DFT results

Task: estimate the optB88-vdW result for the (101) surface of HfMoN in P4/nmm (8.8 Å film).
Answer: work function 4.61 eV

Task: estimate the PBEsol result for the (11-20) surface plane of Zr4GeC2As in P-6m2 (film thickness 5.0 Å).
Answer: work function 3.52 eV

Q: What does vdW-DF3-opt2 give for a sheet of Zr3Hf2Se4Te6 in Cm (thickness of 2 layers)?
A: The work function is 5.10 eV.

Q: What does rev-vdW-DF2 give for the (100) surface plane of Pd2Ta in Immm (film thickness 5.7 Å)?
A: The work function is 4.54 eV.

Q: What does HSE06 give for the (11-20) surface plane of PtIrTi in P6_3/mmc (film thickness 8.7 Å)?
A: The work function is 4.91 eV.

Q: What does HSE06 give for the (110) surface plane of Mn2NbHf in P4/mmm (film thickness 4.3 Å) (remark: doubtful)?
A: The work function is 4.30 eV.

Q: What does PBEsol+D3(BJ)-ATM give for a (001) film of Pt2Ta (~8 Å slab cut parallel to the {11-20} planes of the hexagonal parent structure)?
A: The work function is 4.25 eV.

Task: estimate the HSE06 result for the (010) surface plane of Al5Co2Rh2Ru in Cm (film thickness 8.2 Å).
Answer: work function 4.74 eV

Task: estimate the r2SCAN+SOC result for the (010) surface of Rh2O3 in Pbcn (5.2 Å film).
Answer: work function 5.50 eV

Task: estimate the HSE06 result for the (100) surface of Mg6AuZn in I4/mmm (9.1 Å film).
Answer: work function 3.88 eV

Task: estimate the HSE12 result for the (100) surface plane of Ru3W in I4/mmm (film thickness 5.7 Å).
Answer: work function 4.78 eV

Task: estimate the HSE06 result for the (100) surface of GdTe2 in P4/nmm (6.6 Å film).
Answer: work function 4.39 eV

Q: What does PBEsol give for the (110) surface of Zr5MoRh4 in P4/mmm (7.0 Å film)?
A: The work function is 4.09 eV.

Q: What does r2SCAN give for the (10-10) surface plane of Ag3LaSb2 in P-3m1 (film thickness 8.0 Å)?
A: The work function is 4.22 eV.

Task: estimate the HSE06 result for the (100) surface plane of VO in P4/nmm (film thickness 4.2 Å).
Answer: work function 3.40 eV

Task: estimate the PBEsol result for the (101) surface plane of PdNb2 in I4/mcm (film thickness 7.9 Å).
Answer: work function 4.27 eV

Q: What does HSE06 give for the (110) surface plane of GaNi8Pt2 in C2/m (film thickness 6.9 Å) (remark: doubtful: the run may have ended in a false, metastable or unconverged electronic or spin state)?
A: The work function is 4.32 eV.

Q: What does PBEsol give for the (110) surface plane of RhMo2V3 in P4/mmm (film thickness 4.3 Å)?
A: The work function is 4.62 eV.

Q: What does WC give for the (001) surface of LaPd4Ge2 in P42/mnm (3.9 Å film)?
A: The work function is 3.89 eV.

Task: estimate the PBEsol result for the (001) surface plane of PtScGe in Pnma (film thickness 11.1 Å).
Answer: work function 3.51 eV

Q: What does MS-PBEl give for the (10-11) surface plane of Ag3Pt2 in R-3m (film thickness 9.6 Å)?
A: The work function is 4.68 eV.

Q: What does rev-vdW-DF2 give for the (110) surface plane of ZnW2Ti3 in P4/mmm (film thickness 9.0 Å)?
A: The work function is 4.86 eV.

Q: What does HSE06 give for the (010) surface plane of Pd2AsTe in P2_1/c (film thickness 12.9 Å)?
A: The work function is 5.10 eV.

Task: estimate the TM result for the (101) surface plane of Bi3Sr4Ba2O2 in I4/mmm (film thickness 9.9 Å).
Answer: work function 2.80 eV

Q: What does r2SCAN give for a (001) film of AlCo6Fe5 (~12 Å thick ({110} of the parent cubic lattice))?
A: The work function is 4.97 eV.

Task: estimate the HSE06 result for a sheet of SnW2TaS8.
Answer: work function 6.15 eV

Q: What does PBEsol give for a (100) film of ordered W0.75Mo0.25C (~7 Å slab cut parallel to the {11-20} planes of the hexagonal parent structure)?
A: The work function is 4.63 eV.

Q: What does LDA give for the (11-20) surface plane of ZrY2Mg6 in P6/mmm (film thickness 8.9 Å)?
A: The work function is 3.82 eV.

Q: What does HSE06 give for the (110) surface plane of GaRuZrSc in P4mm (film thickness 9.2 Å)?
A: The work function is 4.23 eV.

Q: What does EV93 give for the (101) surface of CaLa4Zn5 in P4/mmm (10.8 Å film)?
A: The work function is 2.67 eV.

Q: What does PBEsol give for the (100) surface plane of Ni3Rh in Pmmn (film thickness 8.2 Å)?
A: The work function is 5.22 eV.

Task: estimate the LDA result for the (110) surface plane of Zn2TiMg in Fm-3m (film thickness 6.7 Å).
Answer: work function 4.60 eV